- VSnS4 [C2/m], sheet, 2 layers: DFT (LDA) magnetic moment per atom 0.1 μB/atom
- scacchite (MnCl2) [R-3m], sheet, 2 layers: DFT (LDA) (remark: not the ground state) magnetic moment per atom 1.7 μB/atom
- β-NiMn, (1 1 0) facet, 8.1 Å thick: DFT-PBE magnetic moment per atom 2.2 μB/atom
- Ti<sub>3</sub>WTe<sub>6</sub>S<sub>2</sub>, nanosheet: WC (remark: doubtful: the smearing may have much effect on the result) magnetic moment per atom 0.0 μB/atom
- NaFeO<sub>2</sub> [R-3m, no. 166]: RPBE magnetic moment per atom 0.2 μB/atom
- MnPtSb, film with its surfaces parallel to the (110) planes, roughly 11 Å in thickness, outermost Mn sites occupied by Re: DFT-PBEsol magnetic moment per atom 1.1 μB/atom
- Fe<sub>2</sub>Ni, film with its surfaces parallel to the (10-10) planes, t<sub>film</sub> ≈ 10 Å, surface ∥ parent {211}_cubic, outermost Fe → Ru: AM05 magnetic moment per atom 1.4 μB/atom
- Y<sub>2</sub>Mn<sub>2</sub>AlSb [Amm2, no. 38], (0 1 0) facet, 7.9 Å thick: WC magnetic moment per atom 0.8 μB/atom
- L21 Ni<sub>2</sub>MnSn, (1 1 0) facet, 8.4 Å thick: DFT-PBEsol magnetic moment per atom 1.1 μB/atom
- MnIrSi [Pnma, no. 62]: DFT (LDA) magnetic moment per atom 1.0 μB/atom
- VMnCrAlO<sub>6</sub> [R3, no. 146]: DFT-PBE magnetic moment per atom 0.9 μB/atom
- WV<sub>2</sub>MoO<sub>10</sub> [P-4, no. 81]: PBE+D3(BJ) magnetic moment per atom 0.1 μB/atom
- MnP, film with its surfaces parallel to the (100) planes, roughly 8 Å in thickness, outermost P sites occupied by As: DFT-PBE magnetic moment per atom 1.2 μB/atom
- NiAs-type CrSb [P63/mmc], (11-20) surface, 6.0 Å film: DFT-PBE magnetic moment per atom 1.5 μB/atom
- TiVO<sub>4</sub> [Pmn2<sub>1</sub>, no. 31], (0 1 0) facet, 7.4 Å thick: DFT (r2SCAN) magnetic moment per atom 0.2 μB/atom
- FeNiB<sub>2</sub> [Amm2, no. 38], (0 1 0) facet, 5.7 Å thick: DFT-PBEsol magnetic moment per atom 0.2 μB/atom